Calculated properties

According to GGA-PBEsol, orthorhombic TiV5 intermetallic (Cmmm) (remark: without LO-TO splitting) has a top zone-centre optical mode of 269 cm^-1.